Computed values

ordered Sn$_{0.5}$Si$_{0.375}$Ge$_{0.125}$ (Cm, monoclinic) was studied in GGA-PBE, where its energy of mixing from SnGe and SnSi in the Imm2 structure equals 3.128 meV/atom and its highest zone-centre vibration of the computed cell equals 406.8 cm⁻¹.